Calculations on the reaction Ru(C6H6)(chd·H)* + H2 → RuH(C6H6)* + chd·H2 on methylated amorphous SiO2 (a model of SiOCH), with 2.8 Si-CH3 and 1.4 OH per nm², carrying the product of O-H* + Ru(C6H6)(chd) → O-Ru(C6H6)(chd·H)* (1.45 nm² slab cell, gas phase at 10 Pa) with transition-state theory on rev-vdW-DF2//r2SCAN+rVV10 (remark: not checked against measurements; a lower path may exist; an unconfirmed saddle; one patch of a glass that a learned potential made; the saddle may be that of another motion; the slab may have a lower form; with estimated vibrations) yield a log10 of net reaction events per site per second at 150 °C, disregarding competing reactions of -12.0, a log10 of net reaction events per site per second at 250 °C, disregarding competing reactions of -8.9, a log10 of net reaction events per site per second at 350 °C, disregarding competing reactions of -6.8 and a log10 of net reaction events per site per second at 450 °C, disregarding competing reactions of -5.2.